{"compound": "ordered Hf₀.₅Zr₁.₅Rh", "space_group": "P4mm", "method": "r²SCAN", "mean Bader charge (Hf) [e]": 0.84, "mean Bader charge (Rh) [e]": -1.66}
{"compound": "Tl₄USe₄", "space_group": "C2/m", "method": "r2SCAN+rVV10 shifted to the HSE06 gap", "calculated onset above band gap [eV]": 0.54, "onset of direct absorption at 10 per μm [eV]": 2.86, "direct absorption at 589 nm [per μm]": 0.031, "efficiency of an ideal solar cell 0.5 μm thick by direct absorption [%]": 12.1}
{"compound": "VCuAu", "space_group": "P4/nmm", "method": "r²SCAN", "plasma frequency [eV]": 3.99, "rms Fermi velocity [×10⁵ m/s]": 4.04, "resistivity times mean free path [×10⁻¹⁶ Ω m²]": 14.1, "lowest plasma frequency [eV]": 3.69, "highest plasma frequency [eV]": 4.14, "resistivity times mean free path along best axis [×10⁻¹⁶ Ω m²]": 12.7}
{"compound": "LiRa₂AtO₆", "space_group": "Fm-3m", "method": "r²SCAN", "electrons per atom (filled shells, At 6p)": 1.5, "band centre from the valence band top (filled shells, At 6p) [eV]": -4.95, "electrons per atom (filled shells, O 2p)": 5.1, "band centre from the valence band top (filled shells, O 2p) [eV]": -1.51}
{"compound": "CsCuPuTe3", "space_group": "Cmcm", "method": "r2SCAN+rVV10", "mean Bader charge (Cs) [e]": 0.78, "mean Bader charge (Cu) [e]": 0.19, "mean Bader charge (Pu) [e]": 1.60, "mean Bader charge (Te) [e]": -0.86}
{"compound": "Ba₃CeMn₂O₉", "space_group": "P-3m1", "method": "r2SCAN+U shifted to the HSE06 gap", "refractive index at long wavelengths": 2.40, "electronic permittivity": 5.74, "refractive index at 589 nm": 2.56, "birefringence at long wavelengths": 0.024, "birefringence at 589 nm": 0.037, "Abbe number": 9.4}
{"compound": "Ti₃PtAl₂N", "space_group": "Fd-3m", "method": "r²SCAN", "mean Bader charge (Ti) [e]": 1.34, "mean Bader charge (Pt) [e]": -4.20, "mean Bader charge (Al) [e]": 1.05, "mean Bader charge (N) [e]": -1.92}
{"compound": "RbIO4", "space_group": "I41/a", "method": "r²SCAN", "nearest neighbours (I–O) [Å]": 1.78, "nearest neighbours (Rb–O) [Å]": 2.91}
{"compound": "Pd₈AgTe₂", "space_group": "Cm", "method": "r²SCAN", "mean Bader basin volume (Pd) [Å³]": 16.7, "mean Bader basin volume (Ag) [Å³]": 17.0, "mean Bader basin volume (Te) [Å³]": 18.5}
{"compound": "Mn₄Co₈GeSi₃", "space_group": "R-3m", "method": "r²SCAN", "bulk modulus [GPa]": 231}
{"compound": "CsAuCl₂", "space_group": "R-3m", "method": "r2SCAN+rVV10", "electron mass (in the ab plane) [m_e]": 1.1, "electron mass (along c) [m_e]": 0.58}
{"compound": "Cs₄KMn₃Br₁₂", "space_group": "Im-3m", "method": "HSE", "calculated gap of one spin [eV]": 4.69}
{"compound": "YCu₃Pt₄O₁₂", "space_group": "Im-3", "method": "r²SCAN", "nearest neighbours (Cu–O) [Å]": 1.96, "nearest neighbours (Pt–O) [Å]": 2.03, "nearest neighbours (Y–O) [Å]": 2.58}
{"compound": "ordered Sn₀.₅Ge₀.₅", "space_group": "P6₃mc", "method": "r²SCAN", "electrons per atom (filled shells, Sn 5s)": 1.3, "band centre from the Fermi level (filled shells, Sn 5s) [eV]": -8.12, "electrons per atom (filled shells, Sn 5p)": 2.4, "band centre from the Fermi level (filled shells, Sn 5p) [eV]": -3.66, "electrons per atom (filled shells, Ge 4s)": 1.4, "band centre from the Fermi level (filled shells, Ge 4s) [eV]": -9.16}
{"compound": "CaAgGa", "space_group": "P-6m2", "method": "r²SCAN", "plasma frequency [eV]": 5.57, "rms Fermi velocity [×10⁵ m/s]": 7.56, "resistivity times mean free path [×10⁻¹⁶ Ω m²]": 12.8, "lowest plasma frequency [eV]": 5.38, "highest plasma frequency [eV]": 5.94, "resistivity times mean free path along best axis [×10⁻¹⁶ Ω m²]": 12.4}
{"compound": "Ba₂SrF₈", "space_group": "C2/m", "method": "r²SCAN", "electron density of states mass [m_e]": 9.0, "effective density of conduction states at 300 K [per cm³]": 6.8e+20, "distance to the next conduction band of its spin [eV]": 0.01, "hole mass [m_e]": 5.8, "hole density of states mass [m_e]": 7.8, "effective density of valence states at 300 K [per cm³]": 5.5e+20}